Pd migration by the interstitial mechanism in Hf [P63/mmc] was studied in RPBE on r2SCAN geometries (remark: not checked against measurements), where its solution energy at the highest saddle point, relative to bulk Pd equals 1.76 eV.
Zn interstitial migration in Ta [Im-3m] was studied in RPBE on r2SCAN geometries (remark: not checked against measurements), where its solution energy at the highest saddle point, relative to bulk Zn equals 4.07 eV.